Calculated properties

Tricarbonyl(trimethylenemethane)ruthenium adsorbed on a full inhibitor layer of 3-hexyne (bound by hexyne + H* → C6H11*; 2.7 per nm²) on amorphous WO3 with 4.1 OH per nm² (a model of tungsten's native oxide) (1.46 nm² cell) was studied in transition-state theory on r²SCAN+rVV10 (remark: not checked against measurements; one patch of a glass that a learned potential made; with estimated vibrations), where its Arrhenius activation energy of molecular desorption at 250 °C equals 0.58 eV, its log10 of the pre-exponential factor for molecular desorption in s⁻¹ at 250 °C equals 17.6, its log10 of the first-order rate constant for molecular desorption in s⁻¹ at 150 °C equals 10.6, its log10 of the first-order rate constant for molecular desorption in s⁻¹ at 250 °C equals 12.0 and its log10 of the first-order rate constant for molecular desorption in s⁻¹ at 350 °C equals 12.8.
Within transition-state theory on optB88-vdW//r²SCAN+rVV10, the reaction Hf(NMe2)4 → C8H23HfN4* + H* (by C-H scission; Hf(NMe2)4 = tetrakis(dimethylamido)hafnium) at a full inhibitor layer of (diethylamino)trimethylsilane (bound by SiMe3(NEt2) → SiC7H18N* + ½ H2; 1.9 per nm²), less one molecule per cell, on bare Ru(0001) (1.57 nm² cell, gas at 10 Pa) (remark: not checked against measurements; an unconfirmed saddle; with estimated vibrations) is found to have an activation energy for reaction out of the adsorbed state from the Arrhenius equation at 250 °C of 0.44 eV, a log10 of the rate constant from the adsorbed state in s⁻¹ at 250 °C of 8.8, a lg(k_rev/s⁻¹), T = 250 °C of 5.2 and a log10 of the reactive sticking coefficient at 250 °C of 0.0.
Within rev-vdW-DF2//r²SCAN+rVV10, the reaction O-[C3H9Si]* + ZnEt2 → O-ZnEt* + [C3H9Si]Et (ZnEt2 = diethylzinc) at a full inhibitor layer of (dimethylamino)trimethylsilane (bound by SiMe3(NMe2) + H* → SiC3H9* + C2H7N; 2.5 per nm²) on amorphous HfO2 with 6.7 OH/nm² (1.19 nm² supercell) (remark: not checked against measurements; one patch of a glass that a learned potential made) is found to have a TS energy relative to separated reactants of 1.86 eV, an activation barrier from the adsorbed state of 2.32 eV, a ΔEr for forming the adsorbed products from the non-interacting reactants of -0.53 eV and a reaction energy from the separated reactants to the separated products of 0.12 eV.
The reaction Mo(cht)(CO)3 → Mo(cht)(CO)2* + CO* (and then CO leaves to the gas; Mo(cht)(CO)3 = tricarbonyl(cycloheptatriene)molybdenum) at a full inhibitor layer of bis(dimethylamino)dimethylsilane (bound by SiMe2(NMe2)2 → SiC4H12N* + C2H6N*; 1.1 per nm²), less one molecule per cell, on clean (100)-oriented TiN surface (1.78 nm² supercell) was studied in rev-vdW-DF2//r²SCAN+rVV10 (remark: not checked against measurements), where its ΔEr for forming the adsorbed products from the non-interacting reactants equals -1.81 eV and its reaction energy from the separated reactants to the separated products equals -0.89 eV.
The reaction [C7H5O2]* + MoO2Cl2 → Cl* + [C7H5O2]MoO2Cl* at a full inhibitor layer of benzoic acid (bound by PhCOOH → C7H5O2* + ½ H2; 2.0 per nm²) on clean Mo(110) (cell footprint 1.54 nm², gas pressure set to 10 Pa) was studied in transition-state theory on r²SCAN+rVV10 (remark: not checked against measurements; a lower path may exist; from a constrained structure, not a true saddle; the product can fall back, so it assumes a further step that takes 1 s; the top may be a constrained point on the way into the layer; with estimated vibrations), where its log10 of the site-normalized net reaction rate in s⁻¹ at 250 °C, with competing channels neglected equals -13.2, its log10 of the site-normalized net reaction rate in s⁻¹ at 400 °C, with competing channels neglected equals -10.3 and its log10 of the site-normalized net reaction rate in s⁻¹ at 550 °C, with competing channels neglected equals -8.5.
The reaction N-[C6H12BO2]* + HfCl4 → N-HfCl3* + [C6H12BO2]Cl at a full inhibitor layer of pinacolborane (bound by HBpin + H* → BC6H12O2* + H2; 1.7 per nm²) on amorphous Si3N4 with 4.3 NH2 and 4.3 NH per nm² (1.16 nm² cell, gas at 10 Pa) was studied in transition-state theory on HSE06-D3(BJ)//r²SCAN+rVV10 (remark: not checked against measurements; an unconfirmed saddle; its edge-sharing tetrahedra may be unusually reactive; one patch of a glass that a learned potential made; the slab has a lower form; with estimated vibrations), where its log10 of the rate constant from the adsorbed state in s⁻¹ at 250 °C equals -4.3.
Tetraisopropoxohafnium adsorbed on a full inhibitor layer of aniline (bound by aniline → C6H6N* + ½ H2; 2.7 per nm²), less one molecule per cell, on bare W(110) (1.48 nm² cell) was studied in transition-state theory on rev-vdW-DF2//r²SCAN+rVV10 (remark: not checked against measurements; with estimated vibrations), where its Arrhenius activation energy of molecular desorption at 250 °C equals 1.03 eV, its log10 of the first-order rate constant for molecular desorption in s⁻¹ at 150 °C equals 10.3 and its log10 of the first-order rate constant for molecular desorption in s⁻¹ at 250 °C equals 12.7.
Within transition-state theory on ωB97M-V//r²SCAN+rVV10, the reaction O-[C3H9Si]* + Mn(iPr-amd)2 → O-Mn(iPr-amd)* + [C3H9Si]iPr-amd (Mn(iPr-amd)2 = bis(N,N'-diisopropylacetamidinato)manganese) at a full inhibitor layer of (dimethylamino)trimethylsilane (bound by SiMe3(NMe2) + H* → SiC3H9* + C2H7N; 2.8 per nm²), less one molecule per cell, on amorphous SiO2 with 4.1 OH/nm² (cell footprint 1.45 nm², gas pressure set to 10 Pa) (remark: not checked against measurements; a higher saddle may lie on the way; an unconfirmed saddle; crowded by its periodic images; one patch of a glass that a learned potential made; the slab has a lower form; with estimated vibrations) is found to have a log10 of the site-normalized net reaction rate in s⁻¹ at 150 °C, with competing channels neglected of -27.1, a log10 of the site-normalized net reaction rate in s⁻¹ at 250 °C, with competing channels neglected of -23.0 and a log10 of the site-normalized net reaction rate in s⁻¹ at 350 °C, with competing channels neglected of -20.3.
Within transition-state theory on rev-vdW-DF2//r²SCAN+rVV10, the reaction MoO2(acac)* + H2 → MoHO(OH)(acac)* on hydroxylated monoclinic ZrO2(-111), with 4.5 bridging OH per nm², carrying the product of O-H* + MoO2(acac)2 → O-MoO2(acac)* + Hacac (cell footprint 1.33 nm², gas pressure set to 10 Pa) (remark: not checked against measurements; with estimated vibrations) is found to have a log10 of the rate constant from the adsorbed state in s⁻¹ at 250 °C of -2.2.
The reaction Ru(acac)2(CO)2 → Ru(acac)(CO)2* + acac* (Ru(acac)2(CO)2 = bis(acetylacetonato)dicarbonylruthenium) on wz-CoO(0001) with 5.7 bridging OH nm⁻², as a model of the native oxide on cobalt (cell footprint 1.40 nm², gas pressure set to 10 Pa) was studied in transition-state theory on r²SCAN+rVV10 (remark: this method missed its lab check on sticking probabilities; a lower path may exist; a lower, reacted state exists), where its activation energy for reaction out of the adsorbed state from the Arrhenius equation at 250 °C equals 1.09 eV, its log10 A (s⁻¹), reaction from the adsorbed state, 250 °C equals 11.6, its log10 of the rate constant from the adsorbed state in s⁻¹ at 250 °C equals 1.1, its lg(k_rev/s⁻¹), T = 250 °C equals -2.2 and its lg(rf / s⁻¹) per site, reverse reaction excluded, T = 250 °C equals -4.4.
The reaction Co(CO)3(NO) → Co(CO)2(NO)* + CO* on clean Co(0001) (cell footprint 0.84 nm², gas pressure set to 10 Pa) was studied in transition-state theory on optB88-vdW//r²SCAN+rVV10 (remark: r2SCAN+rVV10 missed its lab check on sticking probabilities), where its log10 of the rate constant from the adsorbed state in s⁻¹ at 250 °C equals 12.1.
The reaction MoO2Cl2 → MoOCl2* + O* at a full inhibitor layer of pyridine (bound by pyridine → C5H4N* + ½ H2; 5.2 per nm²) on bare TaN(100) (cubic, distorted) (cell footprint 1.54 nm², gas pressure set to 10 Pa) was studied in transition-state theory on r²SCAN+rVV10 (remark: not checked against measurements; the adsorbed precursor is ionized, so this holds only at about one per cell; the ideal slab's distortion is peculiar to this cell; the reference layer relaxed to a lower form; with estimated vibrations), where its activation energy for reaction out of the adsorbed state from the Arrhenius equation at 400 °C equals 1.64 eV, its log10 A (s⁻¹), reaction from the adsorbed state, 400 °C equals 9.9, its log10 of the rate constant from the adsorbed state in s⁻¹ at 400 °C equals -2.4 and its lg(rf / s⁻¹) per site, reverse reaction excluded, T = 400 °C equals -6.6.
Within transition-state theory on rev-vdW-DF2//r²SCAN+rVV10, (2,4-dimethylpentadienyl)(ethylcyclopentadienyl)ruthenium adsorbed on clean C54-TiSi2(001) (1.57 nm² supercell) (remark: not checked against measurements; its electronic state is in doubt; the adsorbed molecule has a nearly broken bond; the slab has a lower form) is found to have an Arrhenius activation energy of molecular desorption at 250 °C of 2.67 eV, a log10 of the first-order rate constant for molecular desorption in s⁻¹ at 150 °C of -12.8, a log10 of the first-order rate constant for molecular desorption in s⁻¹ at 250 °C of -6.7, a log10 of the first-order rate constant for molecular desorption in s⁻¹ at 350 °C of -2.6 and a log10 of the first-order rate constant for molecular desorption in s⁻¹ at 450 °C of 0.4.
The reaction Ru(EtCp)2 → C14H17Ru* + H* (by C-H scission, on the surface's metal atoms; Ru(EtCp)2 = bis(ethylcyclopentadienyl)ruthenium) at a full inhibitor layer of (dimethylamino)trimethylsilane (bound by SiMe3(NMe2) + H* → SiC3H9* + C2H7N; 2.5 per nm²), less one molecule per cell, on disordered RuO2 layer on Ru(0001), with 3.8 OH per nm² (a model of ruthenium's native oxide) (cell footprint 1.57 nm², gas pressure set to 10 Pa) was studied in transition-state theory on optB88-vdW//r²SCAN+rVV10 (remark: not checked against measurements; from a constrained structure, not a true saddle; its electronic state is in doubt; one patch of a glass that a learned potential made; with estimated vibrations), where its log10 of the rate constant from the adsorbed state in s⁻¹ at 250 °C equals 5.9 and its lg(rf / s⁻¹) per site, reverse reaction excluded, T = 250 °C equals 1.2.
MoCl5 adsorbed on a full inhibitor layer of (dimethylamino)trimethylsilane (bound by SiMe3(NMe2) + H* → SiC3H9* + C2H7N; 2.3 per nm²) on hydroxylated rutile SnO2(110), with 4.7 terminal OH and 4.7 bridging OH per nm² (1.29 nm² supercell) was studied in r²SCAN+rVV10 (remark: sensitive to the slab's thickness), where its shortest distance from the molecule's Cl to an inhibitor's H equals 2.93 angstrom, its height of the precursor's Mo relative to the undisturbed layer's topmost non-H atom equals 3.2 angstrom and its q_Bader of the adsorbed molecule equals -0.02 e.
MoO2Cl2 adsorbed on clean Cu(110) (1.08 nm² supercell) was studied in r²SCAN+rVV10 (remark: a structure isn't fully relaxed), where its closest approach of the molecule's Cl to any surface Cu atom equals 2.25 angstrom, its closest approach of the molecule's Mo to any surface Cu atom equals 2.68 angstrom, its closest approach of the molecule's O to any surface Cu atom equals 1.94 angstrom, its maximum Mo-Cl bond elongation upon adsorption equals 19 % and its q_Bader of the adsorbed molecule equals -1.21 e.
Tricarbonyl(trimethylenemethane)ruthenium adsorbed on a full inhibitor layer of (dimethylamino)trimethylsilane (bound by SiMe3(NMe2) → SiC4H12N* + CH3*; 0.9 per nm²) on pristine amorphous Al2O3 (cell footprint 1.11 nm², gas pressure set to 10 Pa) was studied in transition-state theory on optB88-vdW//r²SCAN+rVV10 (remark: not checked against measurements; one patch of a glass that a learned potential made; with estimated vibrations), where its base-10 logarithm of the equilibrium fractional coverage of the intact adsorbate at 250 °C, without reactions equals -3.9.
GeCl4 adsorbed on 2×1 reconstruction of the Si0.5Ge0.5 (100) surface terminated with one chlorine per dimerized atom (1.22 nm² supercell) was studied in r²SCAN+rVV10 (remark: one random arrangement of the alloy), where its closest-contact distance r_min from adsorbate Cl to surface Cl equals 3.54 angstrom.
Within HSE06-D3(BJ)//r²SCAN+rVV10, the reaction RuH(chd)(CO)2* + H2 → RuH(chd)(CO)(H2)* + CO on Si(100)-(2×1), with one H on each dimer atom, carrying the product of Ru(chd)(CO)3 → Ru(chd)(CO)2* + CO (1.18 nm² supercell) (remark: not checked against measurements; other bonds change too) is found to have a ΔEr for forming the adsorbed products from the non-interacting reactants of 1.15 eV, a reaction energy from the separated reactants to the separated products of 1.33 eV and a reaction energy for desorption of the gaseous product of 0.18 eV.
MoCl5 adsorbed on a full inhibitor layer of aniline (bound by aniline → C6H6N* + ½ H2; 3.0 per nm²), less one molecule per cell, on clean Rh(111) (0.99 nm² supercell) was studied in transition-state theory on r²SCAN+rVV10 (remark: not checked against measurements; r2SCAN+rVV10's magnetism here may be an artefact; with estimated vibrations), where its Arrhenius activation energy of molecular desorption at 400 °C equals 3.10 eV, its log10 of the pre-exponential factor for molecular desorption in s⁻¹ at 400 °C equals 18.4, its log10 of the first-order rate constant for molecular desorption in s⁻¹ at 250 °C equals -11.5, its log10 of the first-order rate constant for molecular desorption in s⁻¹ at 400 °C equals -4.8 and its log10 of the first-order rate constant for molecular desorption in s⁻¹ at 550 °C equals -0.6.
Within r²SCAN+rVV10, the reaction Ru(dmbd)(CO)3 → Ru(dmbd)(CO)2* + CO* (Ru(dmbd)(CO)3 = tricarbonyl(2,3-dimethylbutadiene)ruthenium) on bare TiC(100) (1.21 nm² cell) (remark: not checked against measurements) is found to have a ΔEr for forming the adsorbed products from the non-interacting reactants of -2.20 eV.